the reaction IrH(PF3)4(g) + 10 Al(CH3)2Cl(g) + 13 H2(g) → IrAl(s) + 5 Al(CH3)Cl2(g) + 4 AlF3(g) + 15 CH4(g) + 4 PH3(g) by rev-vdW-DF2 (remark: this method missed its lab check, putting depositions too far uphill) -> electronic reaction energy -18.25 eV, reaction free energy with each gas at 1 bar (200 °C) -19.02 eV, reaction free energy with each gas at 1 bar (300 °C) -19.41 eV, reaction free energy with each gas at 1 bar (400 °C) -19.74 eV
w-AlN, Li(Al)-Ti(Al) complex, global-minimum configuration found for each charge state by HSE06 hybrid DFT (remark: not checked against measurements) -> relaxation volume (charge 0) 5.9 Å³, slope of the formation energy with tensile biaxial strain in the (001) plane (charge 0) -201 meV/%, slope of the formation energy with tensile strain under uniaxial stress along [100] (charge 0, minimum over orientations) -72 meV/%, slope of the formation energy with tensile strain under uniaxial stress along [100] (charge 0, maximum over orientations) -71 meV/%
the reaction Ni(CH3CH(CH3)NC(CH2)NCH(CH3)CH3)* → Ni* + CH3CH(CH3)NC(CH2)NCH(CH3)CH3* on Ni/Si-terminated NiSi(111) by r2SCAN+rVV10//rev-vdW-DF2 (remark: this method puts whole depositions too far uphill) -> reaction energy (each species adsorbed separately) -0.09 eV
oxidative attack of Br2 on the In–As bond of the In(OH)2(H2O)–AsH2 cluster model of InAs in water, reactants plus 3 explicit H2O, etchant conc. 1 M, multistep oxidative route by r2SCAN-D4/SMD//B3LYP-D4 (remark: this method missed its lab check; another path, with a much lower barrier, may be taken instead; rough, as its top isn't a saddle; the metal has fewer neighbors than in many solids, so may react far more easily than its film; the metal may hold too few waters; ωB97M-V's barriers on metals are below measured ones) -> Gibbs energy barrier at 25 °C (largest rise from the reactants or any minimum reached first) 22.3 kJ/mol, log10 of the Eyring rate per bond in s⁻¹ (25 °C, 1 mol/L of etchant) 8.9
monoclinic HfO2 (space group P21/c, no. 14), Sn(Hf)-O(i) complex, charge state -2 by r2SCAN meta-GGA (remark: such values missed their lab check) -> initial-state O 1s binding-energy shift from the perfect crystal (one atom 1.6 Å from the defect's centre, the lower in value of 2 sorts there) -1.30 eV, initial-state O 1s binding-energy shift from the perfect crystal (one atom 1.6 Å from the defect's centre, the higher in value of 2 sorts there) -0.79 eV, initial-state O 1s binding-energy shift from the perfect crystal (one atom 2.0 Å from the defect's centre) -0.21 eV, initial-state O 1s binding-energy shift from the perfect crystal (one atom 2.1 Å from the defect's centre) -0.36 eV, initial-state O 1s binding-energy shift from the perfect crystal (one atom 2.2 Å from the defect's centre) -0.13 eV, initial-state O 1s binding-energy shift from the perfect crystal (one atom 2.8 Å from the defect's centre) -0.59 eV
Magnéli phase Ti6O11 by rev-vdW-DF2 (remark: has imaginary modes; open d shells are described poorly without a U) -> shortest O-O distance 2.583 Å, shortest O-Ti distance 1.851 Å, shortest Ti-Ti distance 2.816 Å
OH-terminated amorphous SiO2 (4.1 OH nm⁻²), reaction Ru(tmm)(CO)3 → Ru(tmm)(CO)2* + CO (Ru(tmm)(CO)3 = tricarbonyl(trimethylenemethane)ruthenium) at a full inhibitor layer of (dimethylamino)trimethylsilane (bound by SiMe3(NMe2) + H* → SiC3H9* + C2H7N; 2.8 per nm²), surface cell area 1.45 nm², p = 10 Pa by transition-state theory on rev-vdW-DF2//r2SCAN+rVV10 (remark: not checked against measurements; from a constrained structure, not a true saddle; one patch of a glass that a learned potential made; the final products' energy is unknown; the slab has a lower form; with estimated vibrations) -> log10 of the net rate per site in s⁻¹, ignoring competing reactions (150 °C) -39.2, log10 of the net rate per site in s⁻¹, ignoring competing reactions (250 °C) -32.1, log10 of the net rate per site in s⁻¹, ignoring competing reactions (350 °C) -27.2
hexagonal GaN, Ni(Ga) center, charge 0, spin 3/2, about C3v symmetry, nucleus: Ga with 4 N at 1.94 to 1.96 Å, 3.17 Å from the atom with the most spin, mean of 3 alike, the higher in isotropic coupling's size of 2 such by DD-PBE0 on HSE06 geometries (remark: the isotropic part lacks core polarization) -> isotropic ⁶⁹Ga hyperfine coupling a -3.54 MHz, axial ⁶⁹Ga hyperfine coupling b (A∥ = a + 2b) 1.09 MHz